Simulation summary

r²SCAN predicts that S incorporated on the P sublattice (SP) (site 1 of 2) in In3NPAs (Cm) (1 in 6) has a cell parameter a of 13.21 Å, a unit cell dimension b of 4.023 Å, a lattice parameter c of 11.29 Å, an average nearest-neighbor distance at the 4-coordinate dopant site of 2.609 Å and a relative change in mean atomic volume of 0.704 %.

r²SCAN gives a Ti3Au4Al(100) slab (I4/mmm) (8.8 Å film) an average DOS within approximately ±0.2 eV of the Fermi level of 0.732 states/eV per atom, a spin polarization near the Fermi level of 24.27 % and a largest on-site spin moment of 1.138 Bohr magnetons.

r²SCAN gives Si incorporated on the Al sublattice (SiAl) (site 2 of 2) in ordered Ga0.6Al0.4P0.4As0.6 (Cm) (1 in 6) a cell parameter a of 13.07 Å, a unit cell dimension b of 3.963 Å, a lattice parameter c of 9.615 Å, an average nearest-neighbor distance at the 4-coordinate dopant site of 2.363 Å and a relative change in mean atomic volume of -0.530 %.

PBEsol gives In4GaAs3N2 (C2/m) a V/N of 18.3 Å^3/atom.

HSE06 predicts that Pd2Te2SeS (P21) has a calculated VBM–CBM gap of 0.00 eV.

MACE-MPA-0 (machine-learned potential) predicts that Sc3In2Al2N7 (R-3m) has a Voigt–Reuss–Hill shear modulus of 124.8 GPa, an E_VRH of 310.7 GPa, a C11 of 381.6 GPa, a C12 of 135.0 GPa, a C13 of 91.24 GPa and a C33 of 424.9 GPa.

HSEsol predicts that the (100) surface of CaZn2GaSi (I-4m2) (4.0 Å film) has a calculated VBM–CBM gap of 0.00 eV.

r²SCAN gives Ti3MoC3N (Cm) a cell parameter a of 5.271 Å, a unit cell dimension b of 3.044 Å, a lattice parameter c of 10.12 Å, a theoretical density of 6.013 g cm⁻³, a ⟨dNN⟩ of 2.142 Å and a mean separation ⟨d⟩ between molybdenum and its 6 closest neighbors of 2.171 Å.

HSE06 predicts that an ordered In0.5Ga0.5P0.25Sb0.75(11-20) slab (P3m1) (10.8 Å film) has an EA of 3.68 eV.

BEEF-vdW gives InAl2P2As (I-4m2) a calculated VBM–CBM gap of 1.72 eV.

LDA gives Bi incorporated on the Sn sublattice (BiSn) in Mn3Sn (P63/mmc) (1 in 6) an average DOS within approximately ±0.4 eV of the Fermi level of 1.191 states/eV per atom, a spin polarization near the Fermi level of 19.27 %, a total spin moment ms of the cell of 31.8 Bohr magnetons and a largest on-site spin moment of 1.896 Bohr magnetons.

r²SCAN predicts that a neutral Se vacancy (VSe) (site 6 of 6) in a sheet of ordered PtS0.5Se1.5 (36-atom cell, from the pure elements) has a ΔEf of 2.14 eV.